r²SCAN+D3(BJ)-ATM predicts that Hf2Pt2GaBi (I-42d, no. 122) has a me* of 0.70 m_e.
SCAN gives an isolated sheet of Ge2SSe (Pmc21, no. 26) (2 layers) (remark: doubtful) a me* of 1.62 m_e.